Simulation summary

GW (G₀W₀@LDA) gives wurtzite aluminum arsenide [No. 186] a calculated lowest direct band-gap energy E_dir of 2.235 eV. As measured, AlAs (zincblende, F-43m) has a smallest direct gap of 3.02 eV (300 K).

r²SCAN gives scheelite-type silver pertechnetate [No. 88] (ε = +3% along [001], all other strain components zero) a conduction-band effective mass of 1.37 m0.